We ran hybrid DFT (HSE06) on a neutral fluorine vacancy (V<sub>F</sub>) (4-fold site) in Cs<sub>2</sub>KCdF<sub>6</sub> (space group C2/m) (30-atom cell) and found that its density of states within about 0.4 eV of the Fermi level is 0.460 states/eV per atom.
When the (10-11) Mg<sub>6</sub>PtAg<sub>2</sub> surface (space group P-3m1) (14.7 Å film) is calculated with DFT (r2SCAN), the surface energy is 0.87 J/m².
When the (001) LaPdGe<sub>2</sub> surface (space group Cmcm) (8.8 Å film) is calculated with DFT (PBEsol), the density of states within about 0.2 eV of the Fermi level is 0.515 states/eV per atom.
When a neutral calcium antisite on the bismuth site (Ca<sub>Bi</sub>) (site 2 of 2) in Ca<sub>8</sub>AuBi<sub>5</sub> (space group I-4) (28-atom cell) is calculated with hybrid DFT (HSE06), the calculated widest gap near the Fermi level is 0.235 eV, the calculated gap between filled and empty levels is 0.137 eV, the net spin moment of the cell is 1 μB and the largest spin moment on one atom is 0.071 μB.
When carbon on the phosphorus site (C<sub>P</sub>) in Rb<sub>2</sub>Mg<sub>3</sub>GeP<sub>4</sub> (space group C222) (1 in 16) is calculated with DFT (r2SCAN), the net spin moment of the cell is 1 μB and the largest spin moment on one atom is 0.472 μB.
We ran DFT (r2SCAN) on Y<sub>5</sub>Ga<sub>2</sub>Ge<sub>2</sub> (space group Cm) and found that its density is 5.548 g/cm³, its mean distance to the nearest neighbour is 2.819 Å, its lattice constant a is 10.91 Å, its lattice constant b is 4.357 Å, its lattice constant c is 9.893 Å and its β of the conventional cell is 111.8 °.
When the (110) FeW<sub>3</sub> surface (space group Fm-3m) (8.7 Å film) is calculated with rVV10, the work function is 5.05 eV.
We ran hybrid DFT (HSE06) on the (100) Ag<sub>2</sub>Al surface (space group C2/c) (10.6 Å film) and found that its density of states within about 0.2 eV of the Fermi level is 0.181 states/eV per atom.
We ran PET-OMAD-S (machine-learned potential) on In<sub>4</sub>Al<sub>2</sub>P<sub>2</sub>SbAs<sub>3</sub> (space group Pm) and found that its longitudinal speed of sound in a polycrystal is 4.353 km/s, its transverse speed of sound in a polycrystal is 2.308 km/s and its elastic Debye temperature is 258.1 K.
When the (001) MnZrS<sub>3</sub> surface (space group P2<sub>1</sub>/m) (14.4 Å film) is calculated with DFT (LDA), the work function is 5.33 eV.
We ran DFT (r2SCAN) on Y<sub>4</sub>InSeS<sub>2</sub> (space group I-4m2) and found that its density of states within about 0.4 eV of the Fermi level is 0.272 states/eV per atom, its shear modulus (Hill average) is 46.47 GPa, its Young's modulus (Hill average) is 115.8 GPa, its energy of mixing from Y4InSe3 and Y4InS3 in the I4/mmm structure is 3.240 meV/atom, its Poisson's ratio (Hill average) is 0.246 and its longitudinal speed of sound in a polycrystal is 5.117 km/s.
When Ba<sub>2</sub>VO<sub>4</sub> (space group I4/mmm) is calculated with DFT (r2SCAN), the lattice constant a is 4.033 Å, the lattice constant c is 13.05 Å, the density is 6.096 g/cm³, the mean distance to the nearest neighbour is 2.160 Å and the mean distance from Ba to its 9 nearest neighbours is 2.791 Å.
We ran HSE12 on a neutral nitrogen interstitial (N<sub>i</sub>) in ZrWN (space group P4/nmm) (24-atom cell) and found that its density of states within about 0.4 eV of the Fermi level is 0.443 states/eV per atom.
We ran HSE06+D3(BJ) on InGa<sub>5</sub>TeSe<sub>2</sub>S<sub>3</sub> (space group Cm) and found that its calculated band gap is 1.85 eV.
When a neutral magnesium vacancy (V<sub>Mg</sub>) (site 4 of 5) in CaMg<sub>14</sub>Hf (space group P4/mmm) (32-atom cell) is calculated with DFT (r2SCAN), the mean outward shift of the defect site's first shell of neighbours is -0.004 Å and the largest shift of a host atom is 0.198 Å.
When Pd<sub>2</sub>B (space group Pnnm) is calculated with DFT (PBEsol), the density of states within about 0.4 eV of the Fermi level is 0.261 states/eV per atom.
When SrS<sub>2</sub>O<sub>6</sub> (space group R3) is calculated with TASK, the mean electron mass is 2.14 electron masses.
When the (100) CuPdSrGe2 surface (space group I-4m2) (8.6 Å film) is calculated with BEEF-vdW (remark: doubtful: it includes the strain energy of another functional's geometry), the surface energy is 0.90 J/m².
We ran TM on the (110) BaCaZnAs<sub>2</sub> surface (space group Cmc2<sub>1</sub>) (12.5 Å film) and found that its ionization potential is 2.89 eV.
We ran TM on a neutral palladium antisite on the bismuth site (Pd<sub>Bi</sub>) in Pd<sub>5</sub>BiSe (space group P4/mmm) (28-atom cell, from the pure elements) (remark: doubtful: it includes the strain energy of another functional's geometry) and found that its defect formation energy is 1.38 eV.
When Hg substituting for Cd (site 7 of 7) in Cd7Se5Te2 (space group R3m) (1 in 21) is calculated with MACE-MPA-0 (machine-learned potential), the substitution energy is 0.78 eV.
When a (110)-oriented film of ZrTiO<sub>4</sub> (about 7 Å thick ({100} on the underlying tetragonal axes), with S for the outermost O) is calculated with hybrid DFT (HSE06), the electron affinity is 5.55 eV.
We ran DFT (LDA) on Ga<sub>4</sub>Al<sub>4</sub>Te<sub>3</sub>SeS<sub>4</sub> (space group P3m1) (remark: doubtful: it includes the strain energy of another functional's geometry) and found that its energy of mixing from GaAlTeS and GaAlSeS in the P3m1 structure is 1.721 meV/atom.
When a neutral sulfur vacancy (V<sub>S</sub>) (next to 1 H) in HSbS<sub>2</sub> (space group P-1) (32-atom cell, from the pure elements) is calculated with rVV10, the defect formation energy is 1.33 eV.
We ran mBEEF on the (010) Mg<sub>3</sub>LaY<sub>2</sub>Ir<sub>3</sub> surface (space group Amm2) (12.5 Å film) and found that its density of states within about 0.2 eV of the Fermi level is 0.461 states/eV per atom.
When the (11-20) Cu<sub>3</sub>Sn surface (space group P6<sub>3</sub>/mmc) (11.0 Å film) is calculated with DFT (r2SCAN), the work function is 4.62 eV.
When the (100) surface of Sr2CeO4 (space group Pbam) (6.1 Å film) is calculated with hybrid DFT (HSE06), the mean distance to the nearest neighbour is 2.258 Å, the distance between the film's outermost nuclei is 4.993 Å and the shortest distance between two atoms is 2.072 Å.
When the (110) Ti<sub>2</sub>CO surface (space group I4<sub>1</sub>/amd) (7.5 Å film) is calculated with DFT (r2SCAN), the surface energy is 2.89 J/m².
When antimony on the silicon site (Sb<sub>Si</sub>) (site 2 of 2) in LuSi<sub>2</sub>NbO<sub>8</sub> (space group I-4) (1 in 8) is calculated with hybrid DFT (HSE06), the calculated widest gap near the Fermi level is 3.432 eV, the calculated gap between filled and empty levels is 0.000 eV, the net spin moment of the cell is 1 μB and the largest spin moment on one atom is 0.199 μB.
We ran PET-MAD-S 1.6 (machine-learned potential) on Sc5Ag4Tl (space group P4/mmm) and found that its volume is 20.6 Å³ per atom.
We ran DFT (PBEsol) on iodine on the tellurium site (I<sub>Te</sub>) in BeZn<sub>3</sub>Te<sub>4</sub> (space group P-43m) (1 in 16) and found that its substitution energy is 1.42 eV.
When the (100) CaSnO<sub>3</sub> surface (space group Pnma) (5.7 Å film) is calculated with N12, the electron affinity is 3.32 eV.